Simulation summary

crystal; space group; method; result
Li2CuCdCl6; C2/c; r²SCAN+U; "valence band edge splitting ΔE_v between spin channels 0.14 eV; opposite-spin CBM relative to the overall CBM 3.15 eV"
hexagonal LaPt4Zn; P-6m2, No. 187; r²SCAN; "Bader volume averaged over La sites 20.7 Å3; Bader volume averaged over Pt sites 19.5 Å3; Bader volume averaged over Zn sites 12.0 Å3"
Y2MgAu4In; P4/mmm; r²SCAN; "reflectance at a wavelength of 450 nm 46 %; reflectance at a wavelength of 550 nm 66 %; reflectance at a wavelength of 633 nm 73 %; reflectance at a wavelength of 650 nm 73 %"
triclinic Cr2XeF10; P-1, No. 2; r²SCAN+U+rVV10; "ratio of bulk modulus to shear modulus 1.87; longitudinal sound velocity 3.25 km/s; sound velocity v_T (shear mode) 1.81 km/s; Debye sound velocity v_D 2.02 km/s; T_Debye 246 K; κ_L,min 0.64 W m-1 K-1"